With LAK on r²SCAN geometries, we obtain for an O atom (bonded to 2 Ga and 2 Zn at 1.99 to 2.19 Å) in a-InGaZnO4 (cooling rate 270 K/ps) (pristine, quenched model 6) (remark: such values missed their lab check; a learned potential made the glass) a ¹⁷O quadrupolar coupling constant C_Q of 2.29 MHz.